Q: What does r²SCAN+rVV10 give for a lone Rh adatom at a square-microfaceted A step on Re(0001)?
A: The distance to the closest Re atom at the foot of the step is 2.56 Å, the Bader charge at the step's foot is -0.41 e and the Hirshfeld local magnetic moment magnitude at the bottom of the step is 0.00 Bohr magnetons.